Within RPBE//r2SCAN+rVV10, the reaction In(CH3)2* → InCH3* + CH3(g) (desorption of a radical) at a surface Sb atom on otherwise clean GaSb(110) surface (surface cell area 1.58 nm²) (remark: not checked against measurements) is found to have a desorption energy of 1.40 eV.

Within r2SCAN+rVV10, the reaction H* → H(g) (desorption of a radical) at a surface In atom on otherwise clean InSb(110) surface (with a bare neighbouring Sb atom, 1.80 nm² surface cell) (remark: not checked against measurements) is found to have a desorption energy of 1.54 eV.